Simulation summary

With r2SCAN+U, we obtain for VO (vanadium monoxide) (No. 59) a volumetric mass density of 5.55 g/cm^3 and a decomposition energy (negative if stable) of -2 meV atom⁻¹. As measured, VO (Fm-3m) has a density of 5.5 g/cm³.

Calculations on GaAlTa₂O₈ (No. 82) with DFT-r2SCAN yield a B_0 of 254 GPa.

With DFT-r2SCAN, we obtain for the (01-12) surface of LuScVFe3 (R3m) a surface energy per unit area of 2.00 J m-2.

With DFT-r2SCAN, we obtain for Ti₃Ta₂N₄ (No. 164) a B_0 of 293 GPa.

With r2SCAN+rVV10, we obtain for MgMn₂Rh₂P₄ (No. 11) a volume per atom of 14.8 Å^3/atom.

Calculations on Pd₂Au₂MoTe₅ (No. 63) with r2SCAN+rVV10 yield an E_form of -0.07 eV/atom.

With r2SCAN+U, we obtain for TiRu₂O₆ (No. 58) an E_form of -1.92 eV/atom.

With DFT-r2SCAN, we obtain for La₂VAl₃ (No. 166) a net magnetization of 0.00 Bohr magnetons per atom.

Calculations on Tl₂Sn₂S₃ (No. 15) with r2SCAN+rVV10 yield a volumetric mass density of 6.44 g/cm^3, a decomposition energy (negative if stable) of -9 meV atom⁻¹ and an E_coh per atom of 3.47 eV/atom. In experiments on Tl2Sn2S3 (monoclinic), the density is 6.55 g/cm³ (X-ray).

With DFT-r2SCAN, we obtain for Li3O (P-3m1) a net magnetization of 0.00 Bohr magnetons per atom.

Calculations on Y₂Fe₂C (No. 166) with DFT-r2SCAN yield a net magnetization of 0.00 Bohr magnetons per atom.

With the RPA on two polymorphs (on r2SCAN's orbitals), we obtain for MgAu (No. 141) a RPA total-energy difference with respect to the other phase (positive if this one is higher) of 57 meV atom⁻¹.

Calculations on Cu₂BeO₄ (No. 227) (start: HSE06) with spin-polarised G0W0@HSE06 yield an E(lowest unoccupied d) − E_CBM (G₀W₀/HSE06) of 0.00 eV.

Calculations on Zr₃Si₂ (No. 127) with DFT-r2SCAN yield a volume per atom of 18.7 Å^3/atom.

Calculations on Bi₂ZrO₅ (No. 62) with r2SCAN+rVV10 yield an E_form of -2.22 eV/atom.

Calculations on Cu₁₂Fe₁₇RuO₄₀ (No. 12) with DFT-r2SCAN yield a net magnetization of 0.00 Bohr magnetons per atom.